With PET-OMat-S (machine-learned potential), we obtain for ordered Hg0.5Mg0.25Zn0.25S [P3m1] ((2+2) SL) a formation energy from the elements of -0.6 eV/atom.
Calculations on Zn2AuPtY2 [P4mm] ((1+1) SL) with PW91 yield a density of electronic states g(E) within roughly 0.4 eV on either side of the Fermi level of 0.414 states/eV per atom.
With DFT (PBEsol), we obtain for ordered Ga0.5Al0.5As0.75Sb0.25 [C2] an average distance between Ga and its 4 nearest neighbours of 2.504 Å.
Calculations on a sheet of SbNbC2 (two layers, turned 180°, Sb over C) with PBE+D3(BJ) (remark: doubtful) yield an electron affinity of 5.3 eV.
With DFT (LDA), we obtain for a sheet of SiSSe (two layers, parallel, Se over S) a calculated VBM–CBM gap of 0.2 eV.
With DFT (LDA), we obtain for BaPBr [Cc] (remark: doubtful: it includes the strain energy of another functional's geometry) a formation energy from the elements of -1.0 eV/atom.
With SCAN, we obtain for CoCuAs2P2 [P-1] (2 + 2 superlattice) a density of electronic states g(E) within roughly 0.4 eV on either side of the Fermi level of 0.280 states/eV per atom.
With DFT (PBEsol), we obtain for SnZrS3Te [P2] ((2+2) SL) an electron effective mass m* of 0.47 m₀.